First-principles data

| crystal | space group | system | measured | functional | remark | electron work function [eV] |
|---|---|---|---|---|---|---|
| NiCu6 | C2/m, No. 12 | (001) face, 7.6 Å film | - | PBE | - | 4.52 |
| NaCl-type LaSe | - | (001) face, 15.3 Å film | - | BLYP | - | 1.99 |
| NiFe | R-3m, No. 166 | (11-20) face, 6.2 Å film | - | PBEsol | - | 4.36 |
| FeCrSi2 | P21, No. 4 | (001) face, 13.5 Å film | - | PBEsol | - | 4.72 |
| face-centered cubic Sn | - | (111) face, 5.6 Å film | Sn (I41/amd): work function 4.28 eV (photoelectric) | PBEsol | - | 4.05 |
| Ti2CrN3 | Immm, No. 71 | (010) face, 8.3 Å film | - | PBEsol | - | 3.42 |
| orthorhombic Cu2GeSe3 | Imm2 | (100) surface, 7.9 Å film | - | r2SCAN | - | 5.11 |
| Zn2C | P42/mnm | (001) surface, 8.2 Å film | - | PBEsol+D3(BJ) | - | 4.57 |
| Mo2CSi | Pmn21, No. 31 | (100) face, 8.9 Å film | - | LDA | - | 4.80 |
| PtFe | - | (110) film, about 8 Å thick, with Co for the outermost Fe | - | WC | - | 4.90 |
| Ni2GeSi | Pmn21, No. 31 | (100) face, 8.5 Å film | - | AM05 | - | 4.42 |
| Ag | - | film, in (001) orientation,, about 12 Å thick, with Au for the outermost Ag | - | PBE | - | 5.03 |
| HfTa2NbO8 | Imm2 | (010) surface, 3.5 Å film | - | PBE | - | 5.06 |
| rutile VO2 | P42/mnm | (100) surface, 6.9 Å film | VO2 (P21/c): work function 4.81 eV | r2SCAN | doubtful | 5.73 |
| TiMo | - | film, in (010) orientation,, about 9 Å thick ({110} on the underlying cubic axes), with Nb for the outermost Ti | - | PBEsol | - | 4.77 |
| InS | Pnnm, No. 58 | (010) face, 21.4 Å film | - | HSE06 | - | 4.61 |
| Zr2Ag | - | (001) film, about 12 Å thick, with Hf for the outermost Zr | - | r2SCAN | - | 3.85 |
| L12 NbIr3 | - | (111) face, 9.1 Å film | - | PW91 | - | 4.75 |
| Ti2NbN3 | Immm | (010) surface, 6.5 Å film | - | PBE | - | 2.86 |
| Cu2Al3 | P-3m1, No. 164 | (10-10) face, 3.6 Å film | - | PBE | - | 4.32 |
| HfZrN2 | Pmmn | (100) surface, 4.7 Å film | - | PBE | - | 3.61 |
| ScSb3Se2Te4 | - | neutral Se-on-Sb antisite (site 1 of 3) in a sheet, 20-atom cell | - | revPBE | doubtful | 4.86 |
| TaAsP | - | film, in (100) orientation,, about 12 Å thick (on the ordered crystal's own axes), with Bi for the outermost As | - | PBEsol | - | 4.49 |
| PdNiGe2 | Pmn21, No. 31 | (100) face, 7.1 Å film | - | PBEsol | - | 4.46 |
| Zr2N | P42/mnm, No. 136 | (001) face, 6.6 Å film | - | LDA | - | 2.72 |
| MgAg2La | - | film, in (110) orientation,, about 10 Å thick (on the ordered crystal's own axes) | - | r2SCAN | - | 2.64 |
| NiSi2 | Fm-3m | (111) surface, 6.3 Å film | NiSi2 (Fm-3m): work function 5.03 eV | LDA | - | 4.76 |
| AuCuSn2 | Pnnm, No. 58 | (001) face, 6.5 Å film | - | PBE | - | 4.43 |
| Ba3Al2Si2 | Immm, No. 71 | (010) face, 5.0 Å film | - | PBE | - | 0.19 |
| NbP | P-6m2, No. 187 | (11-20) face, 9.9 Å film | - | MS2 | - | 4.06 |
| WMo | Cmmm, No. 65 | (010) face, 11.3 Å film | - | PBE | - | 4.61 |
| NbCoSn | F-43m | (110) surface, 10.4 Å film | - | PBEsol | - | 4.40 |